DFT results

Task: estimate the HSE06 result for an extra H atom placed interstitially in amorphous In-Ga-Sn-Zn oxide with In:Ga:Sn:Zn = 2:1:1:2 (EF = E_CBM, μ = ½E(H2)) (remark: a learned potential made the glass; the activation energy is too high, to judge by measurements on In-Ga-Zn oxides).
Answer: sample-to-sample σ of the lowest-site formation energy plus long-range migration barrier, q = +1 0.13 eV

Task: estimate the HSE06 (relaxed in HSE06) result for an O vacancy in amorphous In-Ga-Zn oxide (In:Ga:Zn = 2:3:1) (Fermi level at the conduction band minimum, against ½O2) (remark: a learned potential made the glass; not checked against measurements).
Answer: sample-to-sample σ of the lowest-site formation energy plus long-range migration barrier, q = +2 0.18 eV